First-principles data

trigonal Hf3TaNb2N6 in P3m1, S-for-N substitution (SN) (site 1 of 6), 5.56% S substitution by GGA-PBEsol => density of states within about 0.4 eV of the Fermi level 0.318 states/eV per atom
tetragonal MoGeSi in I4mm by LDA => density of states within about 0.4 eV of the Fermi level 0.181 states/eV per atom